{"compound": "β-Li3PO4", "space_group": "Pmn21", "system": "gap: HSE06, wavelength: 589, thickness: 500", "method": "an independent-particle absorption spectrum (r2SCAN, shifted to HSE06's gap)", "Abbe number": 86.7}